Calculated properties

GdRh3 (space group Pm-3m)
functional: r2SCAN
remark: the magnetic order is undecided
maximum local magnetic moment: 7.00 μB
μ_0M_s: 1.24 T
magnitude of the spin polarization at the Fermi level: 13 %
energy change from FM to the most stable non-FM ordering: 4 meV per magnetic atom

Pr5Pb2Bi2 (space group Cmce)
functional: r2SCAN
remark: 4f moments left out; the magnetic order is undecided
maximum local magnetic moment: 0.13 μB
μ_0M_s: 0.03 T
magnitude of the spin polarization at the Fermi level: 32 %
energy change from FM to the most stable non-FM ordering: 2 meV per magnetic atom

cesium molybdenum chloride (Cs3Mo2Cl9) (space group P63/mmc)
functional: r2SCAN+U+rVV10
maximum local magnetic moment: 2.05 μB
μ_0M_s: 0.00 T
energy change from FM to the most stable non-FM ordering: -50 meV per magnetic atom

copper cadmium fluoride (CuCdF4) (space group I4/mcm)
functional: r2SCAN+U+rVV10
maximum local magnetic moment: 0.79 μB
μ_0M_s: 0.00 T
energy change from FM to the most stable non-FM ordering: -1 meV per magnetic atom